First-principles data

With DFT-r2SCAN, we obtain for a neutral cobalt-on-silicon antisite defect ($\mathrm{Co_{Si}}$) (site 1 of 3) in Co$_{8}$Mn$_{3}$Si$_{5}$ [Pm-3m] (32-atom host supercell) an average outward displacement of the defect's nearest neighbors of 0.012 Å and a largest displacement of a host atom of 0.012 Å.